DFT results

Compound	Symmetry	Method	V/N [Å3/atom]
GaB4NP4	R3m	GFN1-xTB (tight binding)	12.7